Relaxed structures from a DFT study of gaseous GeCl3(hfac); name: trichloro(hexafluoroacetylacetonato)germane

They can include metastable forms and fragments. An ion may have rearranged or come apart. Learned potentials proposed many of the starting structures.

The neutral form of GeCl3(hfac) (5 C, 3 Cl, 6 F, 1 Ge, 1 H and 2 O atoms, singlet), relaxed in ωB97X-D3(BJ):
18
pbc="F F F"
Ge -1.151 2.167 -0.865
Cl 0.138 2.861 0.647
Cl -0.856 3.362 -2.579
Cl -3.191 2.207 -0.403
F 0.831 -1.068 -3.094
C 1.398 -0.449 -2.049
F 1.898 0.721 -2.48
F 2.417 -1.204 -1.617
C 0.363 -0.193 -0.951
O -0.653 0.541 -1.407
C 0.499 -0.723 0.279
C -0.514 -0.537 1.325
C -0.33 -1.433 2.581
F -0.353 -2.731 2.225
F 0.868 -1.183 3.145
F -1.28 -1.219 3.483
O -1.45 0.228 1.272
H 1.367 -1.349 0.488

The cation of GeCl3(hfac) (5 C, 3 Cl, 6 F, 1 Ge, 1 H and 2 O atoms, charge +1, doublet), relaxed in ωB97X-D3(BJ):
18
pbc="F F F"
Ge -0.441 2.849 0.156
Cl 0.198 2.497 2.1
Cl 0.641 4.349 -0.778
Cl -2.458 2.866 -0.285
F 0.949 -1.211 -2.776
C 1.56 -0.244 -2.089
F 1.807 0.788 -2.871
F 2.698 -0.716 -1.575
C 0.637 0.168 -0.9
O 0.276 1.356 -0.873
C 0.287 -0.888 0.019
C -0.847 -0.796 0.96
C -1.12 -2.069 1.807
F -1.382 -3.085 0.973
F -0.008 -2.361 2.499
F -2.13 -1.883 2.63
O -1.524 0.201 1.058
H 0.857 -1.821 -0.054

The anion of GeCl3(hfac) (5 C, 3 Cl, 6 F, 1 Ge, 1 H and 2 O atoms, charge -1, doublet), relaxed in ωB97X-D3(BJ):
18
pbc="F F F"
Ge -1.348 1.69 -0.382
Cl -0.213 2.879 1.039
Cl -1.367 3.286 -1.947
Cl -3.522 1.654 -0.31
F 1.068 -0.985 -3.278
C 1.619 -0.498 -2.139
F 2.326 0.597 -2.505
F 2.517 -1.419 -1.715
C 0.588 -0.197 -1.089
O -0.331 0.688 -1.518
C 0.618 -0.774 0.172
C -0.384 -0.514 1.101
C -0.389 -1.143 2.468
F -1.508 -1.876 2.692
F 0.663 -1.978 2.651
F -0.337 -0.227 3.462
O -1.432 0.264 0.869
H 1.433 -1.447 0.428

The neutral form of GeCl2(hfac) (5 C, 2 Cl, 6 F, 1 Ge, 1 H and 2 O atoms, doublet), relaxed in ωB97X-D3(BJ):
17
pbc="F F F"
Ge 1.467 1.508 0.761
Cl 0.432 3.269 1.23
Cl 3.511 1.676 1.131
F 0.857 -0.107 -3.433
C -0.199 0.246 -2.677
F -0.582 1.473 -3.082
F -1.202 -0.607 -2.943
C 0.151 0.239 -1.209
O 1.192 1.073 -0.932
C -0.512 -0.538 -0.269
C -0.198 -0.576 1.082
C -0.921 -1.449 2.078
F -0.08 -2.318 2.67
F -1.897 -2.159 1.485
F -1.484 -0.713 3.056
O 0.799 0.145 1.669
H -1.335 -1.162 -0.617

The cation of GeCl2(hfac) (5 C, 2 Cl, 6 F, 1 Ge, 1 H and 2 O atoms, charge +1, singlet), relaxed in ωB97X-D3(BJ):
17
pbc="F F F"
Ge -1.415 1.788 0.549
Cl -2.086 3.075 -0.906
Cl -1.988 2.074 2.502
F -0.559 -3.088 -0.805
C -1.509 -2.182 -0.597
F -2.301 -2.583 0.393
F -2.222 -2.016 -1.709
C -0.882 -0.818 -0.21
O -1.778 0.074 0.057
C 0.497 -0.631 -0.183
C 1.052 0.601 0.149
C 2.586 0.821 0.174
F 2.942 1.18 1.404
F 2.888 1.791 -0.685
F 3.222 -0.295 -0.168
O 0.4 1.67 0.465
H 1.154 -1.463 -0.431

The anion of GeCl2(hfac) (5 C, 2 Cl, 6 F, 1 Ge, 1 H and 2 O atoms, charge -1, singlet), relaxed in ωB97X-D3(BJ):
17
pbc="F F F"
Ge -1.675 1.697 1.766
Cl -1.817 2.354 -0.405
Cl -0.811 3.666 2.562
F -0.529 -3.147 -1.384
C -1.337 -2.06 -1.457
F -2.599 -2.497 -1.414
F -1.134 -1.502 -2.669
C -1.023 -1.057 -0.303
O -1.894 -0.867 0.527
C 0.308 -0.511 -0.343
C 0.782 0.389 0.582
C 2.278 0.763 0.533
F 2.442 2.084 0.37
F 2.95 0.151 -0.468
F 2.89 0.413 1.684
O 0.183 0.987 1.538
H 0.986 -0.863 -1.119
